Simulation summary

CsRbH₂I₄ (space group I422) by DFT (PBEsol) → formation energy per atom -1.0 eV/atom
CuIn₂ (space group Fm3̄m) by DFT (LDA) → formation energy per atom -0.1 eV/atom